Ru3Sn7 (Im-3m)
functional: MS2
heat of formation: -0.26 eV/atom

MnAl3 (Pnma)
functional: DFT-r2SCAN
heat of formation: -0.13 eV/atom
lab value: MnAl3 (phase not stated): formation enthalpy -15.3 kcal/mol (298 K)

caesium metavanadate (Pbcm)
functional: r2SCAN0
heat of formation: -2.55 eV/atom

La4IrAg2 (C2/m)
functional: DFT-r2SCAN
heat of formation: -0.40 eV/atom

Cs6Br3Cl2 (C2/m)
functional: r2SCAN+rVV10
heat of formation: -1.92 eV/atom

Sr6Sn2N (Fm-3m)
functional: DFT-r2SCAN
heat of formation: -0.76 eV/atom

Sm3Ga2 (I4/mcm)
functional: DFT-r2SCAN
heat of formation: -0.60 eV/atom

Ba12Pd6Sn (Im-3)
functional: DFT-r2SCAN
heat of formation: -0.49 eV/atom